First-principles data

At the HSE06 level, TlReO4 (Pnma) shows a calculated minimum direct band gap of 4.39 eV. According to HSE06, antifluorite K2Te has a calculated minimum direct band gap of 3.05 eV. At the HSE06 level, Ba3B2N4 (Pnna) shows a calculated minimum direct band gap of 2.33 eV. According to HSE06, PdZr2Se2S2 (Pm) has a calculated minimum direct band gap of 1.17 eV. According to HSE06, Ca5Ga2As6 (Pbam) has a calculated minimum direct band gap of 0.71 eV. At the HSE06 level, Ga4SnTeSe3 (Pnma) shows a calculated minimum direct band gap of 2.06 eV. According to r2SCAN, SrCdAsH (P3m1) has a calculated minimum direct band gap of 1.56 eV. At the HSE06 level, MnGeP2 (I-42d) shows a calculated minimum direct band gap of 2.32 eV.